Simulation summary

compound & space group & case & method & remark & result \\
\hline
manganese(III) phosphate (MnPO$_4$) & #15 & - & r2SCAN+U & - & formation energy -2.3 eV/atom \\
ScNb2N3 & Fddd & no spin & r²SCAN & - & volume 11 Å³/atom \\
NaSe$_2$Ti & #166 & - & r²SCAN & the magnetic order is undecided & magnetic moment 0.0 μB/atom \\
O$_5$Sn$_2$V & #9 & - & r2SCAN+U+rVV10 & - & volume 12 Å³/atom \\